Computed values

Within PBE+D3(BJ), WSTe (R3m) is found to have a unit-cell edge length a of 3.327 Å, a cell parameter along the c axis of 19.31 Å, a mass per unit volume of 9.246 g/cc, a ⟨dNN⟩ of 2.523 Å, a shortest Te–X distance (X in the first shell) of 2.718 Å and a longest center-to-vertex distance in the Te coordination polyhedron of 2.718 Å. Within LAK, Ge6SiSn (Cm) (-1.5% equibiaxial strain in (001)) (remark: doubtful: so small a gap may close between the k-points) is found to have a calculated energy gap of 0.06 eV. hexagonal Ge2Sb2Te5 (P-3m1) (+1.8% shear strain between [11-20] and [0001]) was studied in GLLB-SC (remark: doubtful: the k-points may have missed a band edge, or a crossing of bands), where its calculated energy gap equals 0.48 eV. As measured, unstrained Ge2Sb2Te5 (hexagonal, P-3m1) has an optical gap of 0.5 eV. Within rSCAN, a sheet of PtSe4Sn (same cell size and shape as SnPtS4) is found to have an electron affinity of 4.66 eV. Within PBEsol, BaO6Ru3 (R3m) (remark: doubtful: the cell's symmetry or starting geometry may have kept it from a lower structure) is found to have a formation energy from the elements of -1.03 eV/atom. Within r2SCAN, CrO6V3 (C2) is found to have a maximum site-projected spin moment of 2.870 Bohr magnetons. Within PET-MAD-S 1.6 (machine-learned potential), Al4ISe2S (Cm) is found to have a lowest Γ-point phonon frequency excluding acoustic modes (imaginary reported as negative) of -79.86 1/cm. HfN7Ti6 (I4/mmm) (+2% equibiaxial strain in (001)) was studied in PBEsol, where its volume per atom equals 10.0 Å³/atom. Within PBEsol, CsRbZrF6 (P-3m1) (P-3m1 order with 0% unlike pairs) is found to have a mass per unit volume of 4.288 g/cc, a ⟨dNN⟩ of 2.227 Å, a unit-cell edge length a of 6.217 Å and a cell parameter along the c axis of 9.799 Å. Within PBE+D4, B2NSb (Amm2) (remark: doubtful) is found to have an electronic density of states near the Fermi level (within about 0.4 eV) of 0.272 states/eV per atom. A sheet of PSi was studied in PBE0@PBE, where its VBM depth below vacuum equals 6.42 eV. Mo2NbS8W (Pmm2) was studied in GFN1-xTB (tight binding), where its volume per atom equals 17.1 Å³/atom.